First-principles data

1. (001) SnF4, reaction Sn* + 4 F* + 3 Hacnac(g) → Sn vacancy + SnF(acnac)3(g) + 3 HF(g) (acnac = 4-iminopent-2-en-2-olate) at a top Sn atom (originally bonded to 6 F), 1.65 nm² cell: rev-vdW-DF2//r2SCAN+rVV10 (remark: r2SCAN+rVV10 missed its lab check on which materials etch) overall reaction energy per removed atom 3.27 eV